Computed values

* ordered Ba0.5Sr0.5F2 in I41/amd: r2SCAN effective mass of holes in the a–b plane 3.7 m0
* La2Ru2Al in C2/c: r2SCAN volume per atom 22.3 Å³ per atom
* TiNb2Rh9 in P4/mmm: r2SCAN reflectance at a wavelength of 450 nm 68 %, reflectance at a wavelength of 550 nm 63 %, reflectance at a wavelength of 633 nm 65 %, reflectance at a wavelength of 650 nm 66 %
* SrCuBi2 in P4/nmm: r²SCAN+rVV10 electronic density of states at the Fermi level N(E_F) 0.44 per eV per atom
* Cs6U5O12(AsO4)4 in P-1: r²SCAN shifted to the HSE06 gap with spin–orbit coupling real part of the refractive index at 589 nm with the electric field 30° off the b axis 1.76, refractive index at 589 nm at 44° to the c axis 1.78, real part of the refractive index at 589 nm with the electric field 23° off the a axis 1.83
* HfTaNb3 in Cmcm: r2SCAN unscreened Drude plasma energy 6.18 eV, minimum Drude plasma frequency over polarization directions 4.86 eV, lowest plasmon excitation energy 13.20 eV, plasmonic FOM (−Re ε/Im ε) at 633 nm 0.67, solar-weighted absorptance of an optically thick sample 31 %, daylight transmittance of a 10 nm film 37 %
* TaNb2B4 in Immm: r2SCAN ρλ along the worst axis 12.7 ×10⁻¹⁶ Ω m²
* NaFe(PO4)F in C2/c: HSE06 largest absolute integrated magnetization in any Fe atomic sphere 4.08 Bohr magnetons